Q: What does harmonic transition-state theory on RPBE//rev-vdW-DF2 give for the decomposition of surface-bound CH3CN to surface-bound CH2CN and hydrogen adatom on Mo(110)?
A: The decadic logarithm of the forward rate coefficient in s⁻¹ at 200 °C is 3.3, the decadic logarithm of the forward rate coefficient in s⁻¹ at 300 °C is 5.0, the decadic logarithm of the forward rate coefficient in s⁻¹ at 400 °C is 6.2, the log10 of the reverse rate coefficient in s⁻¹ per surface site at 300 °C, for unit coverages of the reacting species is 7.9 and the log10 of the reactive uptake coefficient per gas-surface collision at T = 300 °C is 0.0.

Task: estimate the harmonic transition-state theory on optB88-vdW//rev-vdW-DF2 result for the reaction CI* → C* + I* on Ru(0001) (remark: the same calculation in rev-vdW-DF2 missed its lab check on barriers; no saddle was found on the path).
Answer: decadic logarithm of the forward rate coefficient in s⁻¹ at 200 °C 13.0, decadic logarithm of the forward rate coefficient in s⁻¹ at 300 °C 13.1, decadic logarithm of the forward rate coefficient in s⁻¹ at 400 °C 13.1 and log10 of the reverse rate coefficient in s⁻¹ per surface site at 300 °C, for unit coverages of the reacting species -2.5